| Crystal | Space group | System | Theory | Result |
|---|---|---|---|---|
| AgSi2BP4 | I-42m | - | HSE06+D3 | magnetic moment per atom 0.0 Bohr magnetons per atom |
| PtPS(100) | #60 | - | DFT-r2SCAN | surface energy per unit area 0.1 J/m^2 |
| Co2Pt | #63 | - | DFT-r2SCAN | average volume per atom 13 Å3/atom |
| CrZrV2O6 | #73 | - | DFT-r2SCAN | largest local moment 2.47 μB; saturation magnetization 0.00 T; energy gain of the FM state over the most stable alternative spin configuration -5 meV per magnetic atom |
| KAl3GeSb2 | #58 | temperature: 300 | Boltzmann equation in r2SCAN | average lattice thermal conductivity at 300 K (r2SCAN) 5.42 W/m·K; lattice thermal conductivity along the least conductive direction at 300 K (BTE, r2SCAN) 2.61 W/m·K; max/min LTC anisotropy at 300 K (DFT-r2SCAN + BTE) 3.27; mean fractional phonon linewidth at T = 300 K from r²SCAN Boltzmann transport calculations 0.77 %; off-diagonal share of the lattice thermal conductivity at 300 K from r2SCAN Boltzmann transport 2.07 % |
| KAuBiBr | #12 | - | optB86b-vdW | magnetic moment per atom 0.0 Bohr magnetons per atom |
| LaCdGaTiO6 | Pc | - | HSE06, on the structure from r2SCANh | optical dielectric constant ε∞ calculated with HSE06 4.82 |
| paraelectric LiTaO3 | - | gap: G0W0 | the Bethe-Salpeter equation (on r2SCAN's bands) | BSE binding energy of the lowest singlet exciton 0.475 eV; energy of the first bright exciton relative to the lowest singlet exciton 111 meV; energy of the first non-dark singlet exciton relative to the lowest singlet 111 meV; total oscillator strength of the lowest bright exciton 0.77 per nm³; oscillator strength of the first bright exciton along its strongest polarization direction 1.2 per nm³; singlet–triplet exchange splitting of the lowest exciton 65.0 meV |